First-principles data

With r²SCAN+rVV10, we obtain for a surface Ge atom (bonded to 3 Ge, and to N of the adsorbate; 0.5 Å below the adsorbate-free surface's top heavy atom; one of 2 alike) beside intact adsorbed ZrCp(NMe2)3 on clean Ge(100)-p(2×2) with buckled dimers (θ = 0.78 nm⁻²) a minimum Ge–Ge bond length of 2.47 Å, a longest Ge–Ge bond length of 2.59 Å and a Ge–N bond length to the adsorbate of 2.12 Å.